## a free-standing (-111) film of 6 cation layers cut from monoclinic (P21/c) Hf0.5Zr0.5O2, Hf and Zr in alternate planes, 2×1 cell, bare, doped with 1 Si for Hf per 88 Å² cell, dopants in the middle layers
PBEsol on r²SCAN+rVV10 geometries results
remark: not checked against measurements
solution energy (taking up α-cristobalite and giving off monoclinic HfO2): 2.089 eV per Si
magnitude of the change on doping in the vacuum-level step: 0.16 eV